{"compound": "AgCo₂Ti", "space_group": "No. 123", "method": "WC", "density of electronic states g(E) within roughly 0.2 eV on either side of the Fermi level [states/eV per atom]": 0.697, "mean Fermi speed [10⁵ m/s]": 2.132, "near-EF spin polarization [%]": -87.90, "largest local spin magnetic moment μ_spin [Bohr magnetons]": 0.696}